Calculated properties

Within DFT (r2SCAN), Al4CuLa in Cmcm, No. 63 is found to have a ρλ along the worst axis of 24.9 ×10⁻¹⁶ Ω m².
Within DFT (r2SCAN), Ga4Ir3La2Rh in P-4m2, No. 115 is found to have a ρλ along the worst axis of 32.7 ×10⁻¹⁶ Ω m².
AgCd2F8Tl in Pmmm, No. 47 was studied in DFT (r2SCAN), where its ρλ along the worst axis equals 368 ×10⁻¹⁶ Ω m².
AuInY in P-62m, No. 189 was studied in DFT (r2SCAN), where its ρλ along the worst axis equals 76.5 ×10⁻¹⁶ Ω m².
Al8CePd2 in C2/m, No. 12 was studied in DFT (r2SCAN), where its ρλ along the worst axis equals 35.4 ×10⁻¹⁶ Ω m².
Within DFT (r2SCAN), Ir2ZnZr2 in Immm, No. 71 is found to have a ρλ along the worst axis of 18.2 ×10⁻¹⁶ Ω m².
Within DFT (r2SCAN), Fe3GeTa2 in P6_3/mmc, No. 194 is found to have a ρλ along the worst axis of 22.9 ×10⁻¹⁶ Ω m².
CMnSc2Sn in P4/mmm, No. 123 was studied in DFT (r2SCAN), where its ρλ along the worst axis equals 67.1 ×10⁻¹⁶ Ω m².